Calculated properties

tetragonal Pd2Pt2SeS3 (space group #115) | r2SCAN meta-GGA | Vzz(Se) 10.8 ×10²¹ V/m² | EFG asymmetry (Se) 0.00
orthorhombic SrBi2Te4 (space group #63) | r2SCAN+rVV10 | Vzz(Sr) 4.69 ×10²¹ V/m² | EFG asymmetry (Sr) 0.36 | abs(CQ) for Sr 34.6 MHz | highest nuclear quadrupole resonance frequency of strontium 5.70 MHz | Vzz(Bi) -11.7 ×10²¹ V/m² | EFG asymmetry (Bi) 0.15
hexagonal InTaSe2 (space group #187) | r2SCAN meta-GGA | Vzz(In) 9.73 ×10²¹ V/m² | EFG asymmetry (In) 0.00 | abs(CQ) for In 182 MHz | highest nuclear quadrupole resonance frequency of indium 30.3 MHz | Vzz(Ta) -9.93 ×10²¹ V/m² | EFG asymmetry (Ta) 0.00
trigonal Ca2Ga6Al (space group #164) | r2SCAN meta-GGA | Vzz(Ca) 0.74 ×10²¹ V/m² | EFG asymmetry (Ca) 0.00 | abs(CQ) for Ca 0.735 MHz | highest nuclear quadrupole resonance frequency of calcium 0.157 MHz | Vzz(Ga) -4.85 ×10²¹ V/m² | EFG asymmetry (Ga) 0.74
tetragonal FeNi5Zn2 (space group #139) | r2SCAN meta-GGA | Vzz(Fe) -1.18 ×10²¹ V/m² | EFG asymmetry (Fe) 0.00 | Vzz(Zn) -1.79 ×10²¹ V/m² | EFG asymmetry (Zn) 0.00 | abs(CQ) for Zn 5.29 MHz | highest nuclear quadrupole resonance frequency of zinc 1.59 MHz
Sc6CS2 (space group P21/c) | r2SCAN meta-GGA | Vzz(C) 0.37 ×10²¹ V/m² | EFG asymmetry (C) 0.55 | Vzz(S) 1.78 ×10²¹ V/m² | EFG asymmetry (S) 0.49 | abs(CQ) for S 2.98 MHz | highest nuclear quadrupole resonance frequency of sulfur 1.55 MHz
monoclinic Ca2Cu2ThS5 (space group #12) | r2SCAN meta-GGA | Vzz(Ca) 2.97 ×10²¹ V/m² | EFG asymmetry (Ca) 0.42 | abs(CQ) for Ca 2.93 MHz | highest nuclear quadrupole resonance frequency of calcium 0.616 MHz | Vzz(Cu) 1.10 ×10²¹ V/m² | EFG asymmetry (Cu) 0.00
monoclinic NaFeN (space group #14) | r2SCAN meta-GGA | Vzz(N) -1.47 ×10²¹ V/m² | EFG asymmetry (N) 0.55 | abs(CQ) for N 0.728 MHz | highest nuclear quadrupole resonance frequency of nitrogen 0.646 MHz
tetragonal MgAg2Ga (space group #123) | r2SCAN meta-GGA | Vzz(Mg) 0.30 ×10²¹ V/m² | EFG asymmetry (Mg) 0.00 | abs(CQ) for Mg 1.46 MHz | highest nuclear quadrupole resonance frequency of magnesium 0.437 MHz | Vzz(Ag) -2.84 ×10²¹ V/m² | EFG asymmetry (Ag) 0.00
trigonal RaPdTeO6 (space group #149) | r2SCAN meta-GGA | Vzz(Ra) -43.6 ×10²¹ V/m² | EFG asymmetry (Ra) 0.00 | Vzz(Te) 4.85 ×10²¹ V/m² | EFG asymmetry (Te) 0.00 | Vzz(O) -12.5 ×10²¹ V/m² | EFG asymmetry (O) 0.68
orthorhombic Ag4Au8Ga (space group #25) | r2SCAN meta-GGA | Vzz(Ga) -10.7 ×10²¹ V/m² | EFG asymmetry (Ga) 0.00 | abs(CQ) for Ga 44.4 MHz | highest nuclear quadrupole resonance frequency of gallium 22.2 MHz
monoclinic K4GaBr7 (space group #5) | r2SCAN+rVV10 | Vzz(Ga) 10.9 ×10²¹ V/m² | EFG asymmetry (Ga) 0.04 | abs(CQ) for Ga 45.1 MHz | highest nuclear quadrupole resonance frequency of gallium 22.6 MHz
hexagonal CuCr2O4H (space group #187) | r2SCAN+U | Vzz(Cu) -8.03 ×10²¹ V/m² | EFG asymmetry (Cu) 0.00 | abs(CQ) for Cu 42.7 MHz | highest nuclear quadrupole resonance frequency of copper 21.4 MHz | Vzz(Cr) 1.43 ×10²¹ V/m² | EFG asymmetry (Cr) 0.32
hexagonal PuNiAs (space group #194) | r2SCAN meta-GGA | Vzz(Ni) 4.19 ×10²¹ V/m² | EFG asymmetry (Ni) 0.00 | abs(CQ) for Ni 16.4 MHz | highest nuclear quadrupole resonance frequency of nickel 8.21 MHz | Vzz(As) -3.72 ×10²¹ V/m² | EFG asymmetry (As) 0.00
monoclinic K5IO6 (space group #12) | r2SCAN meta-GGA | Vzz(I) -1.46 ×10²¹ V/m² | EFG asymmetry (I) 0.20 | abs(CQ) for I 24.3 MHz | highest nuclear quadrupole resonance frequency of iodine 7.25 MHz
orthorhombic dicalcium ferrite (space group #46) | r2SCAN+U | Vzz(Ca) 2.11 ×10²¹ V/m² | EFG asymmetry (Ca) 0.95 | abs(CQ) for Ca 2.08 MHz | highest nuclear quadrupole resonance frequency of calcium 0.403 MHz